When the reaction I* + H* → HI(g) (recombinative desorption) at two neighbouring top atoms (Ge-I and Sn-H) on H-covered Ge(111) surface, apart from the reacting sites (periodic surface cell, 1.25 nm²) is calculated with RPBE//r²SCAN+rVV10 (remark: r2SCAN+rVV10 missed its lab check on barriers; no saddle was found), the activation barrier is 1.43 eV.

When a CuInP2S6-type monolayer of AgScP2Se6 (relaxed from a polar start, dipole up) is calculated with HSE06 on r²SCAN+rVV10 geometries (remark: not checked against measurements; it has no polar well), the calculated band gap is 2.57 eV.

We ran PBEsol + non-self-consistent spin-orbit coupling on rescaled r²SCAN geometries on a free-standing [110] NW (diameter 1.28 nm) of Al-Hf compound Al3Hf (space group I4/mmm) (D022, Al31Hf11 per repeat unit (42 atoms), T = 300 K, conduction along the nanowire axis) (remark: not checked against measurements) and found that its ballistic conductance (Fermi level shifted by -0.2 eV) is 4.77 G₀, its ballistic conductance (Fermi level shifted by -0.1 eV) is 5.42 G₀, its ballistic conductance (Fermi level shifted by +0.1 eV) is 6.18 G₀ and its ballistic conductance (Fermi level shifted by +0.2 eV) is 6.83 G₀.

When fluorine incorporated on the carbon sublattice complexed with vanadium incorporated on the silicon sublattice in 4H-silicon carbide (4H polytype, charge +3, Cs symmetry, atom: the defect's F, with 3 Si as neighbours) is calculated with HSE06 at r²SCAN's lattice, the single-atom (Einstein) wavenumber (stiffest axis, with all other atoms held) is 319 cm-1.

We ran r²SCAN on r²SCAN+rVV10 geometries on a Cl atom (bonded to 2 Zn of the surface; accepting an H bond from O) of reacted HCl (split into Cl (on Zn) and H (on O)) on hydroxylated wurtzite ZnO(0001), with 5.6 bridging OH per nm² (coverage 0.92 per nm²) (remark: the slab has an unscreened polarization field; other products may be lower) and found that its Bader charge of Cl (ground state) is -0.71 e, its Bader charge of Cl (with the core hole, counting its charge) is 0.01 e and its adsorbate's gain of Bader electrons with the core hole (which overstates the charge transfer) is 0.28.

When an O atom (bonded to 2 Si at 1.56 to 1.66 Å with an angle of 168°; 2.4 Å from the defect's centre; 3.2 Å into the amorphous SiO2 from the interface at the Ga face (0001) of GaN) at an O vacancy (charge +2; 2.5 Å into the amorphous SiO2 from the interface at the Ga face (0001) of GaN) in a stack of SiO2 on polar-face GaN is calculated with r²SCAN ΔSCF on HSE06 geometries (remark: atoms' shifts narrowly missed their lab check; one small model of the interface; a bond of the stack has broken; this charge may be bound only by the small cell), the core-level O 1s binding-energy shift (relative to the same atom without the defect) is 2.30 eV.

We ran r²SCAN on a Ga atom (with a share of the trapped electrons; neighbours O at 1.84, 1.92 and 1.95 Å; nearest metal In at 2.67 Å; 3.8 Å from the defect) at interstitial H (charge -1; as a hydroxyl; nearest metals In at 2.5 Å, In at 2.5 Å, Zn at 2.9 Å, In at 2.9 Å and Zn at 3.0 Å) in amorphous In-Ga-Zn oxide (In:Ga:Zn = 2:1:3) (remark: a learned potential made the glass; metals trap two of the electrons, and in HSE06 such forms are almost never as stable as charge +1; includes a lasting rearrangement of the glass) and found that its gain of s electrons in the atom's sphere (relative to the same atom without the defect) is 0.10.

When the arsenic–nitrogen complex (As_Si–N_i) in c-silicon (net magnetization 1 μB (q = +1), 0 μB (q = 0)) is calculated with HSE06 (remark: one charge is never the lowest (negative U)), the mass-weighted displacement ΔQ between the charge states (+1/0) is 2.50 amu^½ Å and the largest displacement of an atom between the charge states (+1/0) is 0.18 Å.